r2SCAN+rVV10 with HSE06 band edges gives Ag on Sb's site in stibnite Sb2S3 (space group Pnma) (on the 4c site with 6 S neighbours at a mean 2.84 Å) (remark: a lower state may be missing; a further charge may be stable) a maximum stable charge state of 2 e.